* La4CuAg (P4/mmm): r2SCAN meta-GGA density of states at the Fermi level 0.98 per eV per atom
* PtAg₃ (P4/mmm): r2SCAN meta-GGA density of states at the Fermi level 0.33 per eV per atom
* FeRh6Ir (P4/mmm): r2SCAN meta-GGA density of states at the Fermi level 0.82 per eV per atom
* FeCo₂ (I4/mmm): r2SCAN meta-GGA density of states at the Fermi level 0.68 per eV per atom